Within DFT (PBEsol), L10 NiPd (P4/mmm) (+2.4% shear strain between [100] and [001]) is found to have a net spin moment of 0.53 μ_B/atom.
Within DFT (PBEsol), GaAlAs2 (P1) (P1 order) (remark: doubtful: it relaxed to a cell whose proportions differ from the given one's by over 8%) is found to have a calculated E_gap of 0.95 eV.
Within PET-MAD-S 1.6 (machine-learned potential), HfTaNb2N4 (P3m1) is found to have a lowest optical-branch frequency at the BZ center (negative for an imaginary mode) of 100.9 1/cm.
ScCl3 (R-3) (biaxially strained by +4.5% in the (0001) plane) was studied in PBE+D3(BJ), where its avg. in-plane stress (+ = tension) equals 2.281 GPa.
Within DFT (PBEsol), Mg3CdO4 (Pm-3m) (biaxially strained by +1% in the (001) plane) is found to have an ε_s of 20.2.
Pt3Zn3Sn2 (Pm) (+1.6% uniaxial strain along [010]) was studied in DFT (PBE), where its average volume per atom equals 19.0 Å3/atom.
rhombohedral perovskite KNbO3 (initial symmetry R3c) was studied in vdW-DF-C09, where its calculated E_gap equals 2.08 eV.
Within DFT (PBE), nickeline (NiAs) (P63/mmc) (+2% biaxial strain in the (10-10) plane) is found to have a lowest optical-branch frequency at the BZ center (negative for an imaginary mode) of 116.8 1/cm.
Within DFT (PBE), CsKPdBr4 (Pmmm) ([100], [010] shear strain component = +4.5%) is found to have an average distance from each atom to its closest neighbor of 2.787 angstrom, a shortest K–neighbor distance in the first coordination shell of 3.441 angstrom and a longest K–neighbour distance in the first coordination sphere of 3.599 angstrom.
CoCuAl3 (P3m1) (biaxially strained by +2% in the (11-20) plane) was studied in DFT (PBEsol), where its lattice parameter a equals 4.089 angstrom, its length of lattice vector c equals 4.993 angstrom, its theoretical density equals 4.750 g/cm³, its average distance from each atom to its closest neighbor equals 2.437 angstrom, its shortest Al–neighbor distance in the first coordination shell equals 2.373 angstrom and its longest Al–neighbour distance in the first coordination sphere equals 3.148 angstrom.
Sr2SnRuO6 (P4/mmm) was studied in SevenNet-l3i5 (machine-learned potential), where its average volume per atom equals 13.3 Å3/atom.
Cd3ZnSe2Te2 (P3m1) was studied in Stillinger-Weber (force field), where its average volume per atom equals 29.3 Å3/atom.